Computed values

crystal & case & functional & remark & result \\
\hline
dissociative ionization of gaseous WF3Cl into WF3 + Cl⁺ + 2 e⁻ by electron impact & - & r2SCAN-D4//ωB97X-D3(BJ) & not checked against measurements; a ground state's spin is unsure & thermodynamic threshold energy at 0 K 17.04 eV \\
amorphous SiO2 bearing 4.1 OH groups per square nanometer & C atom (in a molecule with no bond to the surface; bonded to 2 H and 2 C; 0.4 Å below the adsorbate-free surface's top heavy atom) of intact adsorbed BuSH, coverage 0.69 per nm² & r2SCAN ΔSCF on r2SCAN+rVV10 geometries & its lab check passed, but had no case like this; one small patch, and a learned potential made the glass; the surface is metastable, as it has a lower form & C 1s XPS binding energy referred to the vacuum level of the surface before adsorption and calibrated to a single measured peak 290.36 eV \\
HO2⁻-induced Sn–O scission in Sn(OH)3-OSn(OH)3 (a cluster mimicking SnO2) in aqueous medium via a pathway that preserves the reagent's O–O bond & 3 further explicit waters, etchant at 1 mol/L, a path on which the metal first binds the new group & ωB97M-V/SMD//B3LYP-D4 & this method missed its lab check; includes the metal's uptake of water; the metal may hold too few waters; forms with a further bridge, which can be much lower, were left out & Gibbs free energy of the reactant complex relative to the separated reactants at 25 °C -107.5 kJ mol⁻¹; Gibbs free energy of the first transition state (Sn-O bond formation) relative to the separated reactants at 25 °C -106.9 kJ mol⁻¹; free energy of intermediate 1 (bond not yet cleaved, new ligand other than water bound to the metal) at 25 °C with respect to the separated reactants -118.5 kJ mol⁻¹; Gibbs free energy of TS2 (2 H transfers) relative to the separated reactants at 25 °C -99.0 kJ mol⁻¹; Gibbs free energy of the second intermediate (bond intact, new non-water ligand on the metal) relative to the separated reactants at 25 °C -123.2 kJ mol⁻¹; Gibbs free energy of TS3 (Sn-O bond cleavage) relative to the separated reactants at 25 °C -85.0 kJ mol⁻¹ \\
amorphous In-Zn mixed oxide with a molar In-to-Zn ratio of 1:3 & Zn atom (bonded to 5 O; 2.70 Å from the defect) at interstitial H (charge +1; as a hydroxyl; nearest metals Zn at 2.5 Å, Zn at 2.5 Å, Zn at 2.6 Å, Zn at 2.6 Å and Zn at 2.6 Å) & r²SCAN & such values missed their lab check; a learned potential made the glass; includes a lasting rearrangement of the glass & ⁶⁷Zn quadrupole coupling constant (C_Q) -16.4 MHz; electric field gradient asymmetry parameter 0.41 \\
isolated slab with 5 metal-atom layers built from bulk ferroelectric Pca21 Hf0.5Zr0.5O2 in the (111) orientation & polar axis c, Hf and Zr in alternate planes, at -1.5% biaxial strain, with 1 × (OH⁻ added on the positive face and H⁺ added on the negative face) per 44 Å² cell & r2SCAN+rVV10 & not checked against measurements & ratio of mid-film to bulk polar displacement along the bulk polar direction 102 %; size of the in-plane polar shift between the cation and anion sublattices in the middle of the film 0.244 angstrom; cation off-centring towards the positive face, measured relative to the anions at the film centre 0.185 angstrom \\
B3 aluminium phosphide & Sn-on-Al substitution (Sn_Al), charge +1, no free-carrier scattering, 1e20 defects/cm³ & HSE06 (partly with r2SCAN force constants) + T-matrix and Boltzmann transport & the same calculation in r2SCAN missed its lab check on dopants that give free carriers; the defect's scattering is probably a little low & κL at 200 K 63.8 W m⁻¹ K⁻¹; κL at 400 K 37.0 W m⁻¹ K⁻¹; κL at 600 K 26.3 W m⁻¹ K⁻¹ \\
amorphous SiCN:H with a hydrogen content of 21 at.% (simulation cell Si46N32C26H28) & reaction Si-N + H2O → Si-OH + H-N of one molecule with one Si-N bond, at one 1.79 Å bond picked as typical, with the attacked Si bonded to 3 N and 1 C, and the leaving N to 3 Si at angles of 116° and 120° to the bond & r2SCAN on r2SCAN+rVV10 geometries & the same calculation in r2SCAN+rVV10 missed its lab check on reaction energies; the glass is a bond-switching model; this glass's gap and easiest reactions may be those of defects; the attacked bond doesn't fully break & reaction energy relative to the gas-phase molecule and the pristine glass (negative = exothermic) 0.70 eV \\
porous organosilicate glass (SiCOH) with two methyl groups to three Si (modelled as Si27C18O45H54) & one NH3 molecule, at one cell's bottleneck, centred 2.65 Å from the nearest atom of the undisturbed glass, closest contact N to H 2.60 Å & r2SCAN+rVV10 & not checked against measurements; the glass is a bond-switching model & permeation energy barrier ΔE_perm (top of the easiest pathway through the glass, with the free gas as zero) -0.22 eV; Ea for diffusion (highest transition state on the easiest route through the glass vs. the most stable site) 0.15 eV; zero-point energy (ZPE) correction to the energy barrier for permeation 0.03 eV \\
the gas-phase dissociative electron attachment e⁻ + V(O)H2 → VH2 + O⁻ & - & r2SCAN-D4//ωB97X-D3(BJ) & not checked against measurements & thermodynamic threshold energy at 0 K 5.15 eV \\
w-AlN:(Mg,O) with Mg substituting 8.33% of cations and O substituting 8.33% of anions & stress-free, one quasi-random Al44Mg4N44O4 cell & r2SCAN+rVV10 & - & effective CN of O 3.8; average bond distance of O to its bonded neighbors 1.924 angstrom \\
amorphous Al2O3 with 7.2 OH per nm² & (tert-butyl)(dimethylamino)dimethylsilane adsorbed, 1.11 nm² cell & r2SCAN+rVV10 & one patch of a glass that a learned potential made; the slab has a lower form & closest approach of the molecule's N to any surface H atom 1.68 angstrom; Bader charge of the adsorbate 0.07 e \\
the reaction SiI2N(C(CH3)(NCH(CH3)2))(CH(CH3)2)* → SiIN(C(CH3)(NCH(CH3)2))(CH(CH3)2)* + I* on Ni-terminated δ-Ni2Si(100) (axes b < a < c) & - & r2SCAN+rVV10//rev-vdW-DF2 & not checked against measurements & energy change of the surface reaction, each species adsorbed on its own -1.40 eV \\